Cs2SiI4 [Fmm2] by r²SCAN+rVV10 => computed lowest direct bandgap 0.74 eV
NaIrO3 [Cmcm] by r²SCAN, for the best-conducting or the mean polarisation => energy of the first plasmon for the polarisation of highest conductivity or averaged over polarisations 1.79 eV